Computed values

formula; space group; system; functional; remark; result; expt.
C54 TiSi2(010) slab; -; 4.1 Å film; revPBE; -; DOS within ~0.2 eV of E_F 0.750 states/eV per atom; -
Si5C2Ge3; I-4m2, no. 119; -; DFT (PBEsol); -; "length of lattice vector a 3.579 Å; cell parameter along the c axis 25.14 Å; crystallographic density D_x 3.944 g/cm³; average nearest-neighbor distance 2.162 Å; minimum distance between any two atoms 1.998 Å"; -
WMoN2; P3m1, no. 156; oxygen-on-nitrogen substitution (site 4 of 4), 1 in 16; DFT (PBEsol); doubtful: it includes the strain energy of another functional's geometry; energy of substitution -0.80 eV; -
CaHfNP(11-20) slab; R3m, no. 160; 3.5 Å film; DFT-LDA; -; electron affinity (EA) 2.76 eV; -
Ru2GeSi; P21, no. 4; -; DFT (PBE); -; V/N 14.0 A^3/atom; -
PdNiGe2; P21/m; (010) surface, 5.2 Å film; DFT (PBEsol); doubtful; DOS within ~0.2 eV of E_F 0.421 states/eV per atom; -
Cd4Se3Te; Pmm2, no. 25; -; hybrid DFT (HSE06); -; computed E_g 1.38 eV; -
Si2CGe; P3m1, no. 156; -; DFT (PBE); -; DOS within ~0.4 eV of E_F 0.239 states/eV per atom; -
HfZrN2; P4/mmm, no. 123; neutral nitrogen self-interstitial, 32-atom cell; DFT (PBE); -; DOS within ~0.4 eV of E_F 0.304 states/eV per atom; -
inverse perovskite Sr3PbO; -; -; DFT (PBE); -; K_0 41 GPa; -
rutile HfO2; -; -; DFT (PBE); -; "length of lattice vector a 4.885 Å; cell parameter along the c axis 3.241 Å; crystallographic density D_x 9.041 g/cm³; average nearest-neighbor distance 2.106 Å; minimum distance between any two atoms 2.106 Å"; HfO2 (phase not stated): density = 10.01 g/cm³
Ga2CS; R3m, no. 160; -; DFT (PBEsol); -; "second-order elastic constant C13 39.99 GPa; second-order elastic constant C33 157.7 GPa; second-order elastic constant C44 35.75 GPa; isotropic Poisson ratio (VRH) 0.266; longitudinal wave velocity of the polycrystalline aggregate 6.015 km/s; isotropic aggregate V_S 3.397 km/s"; -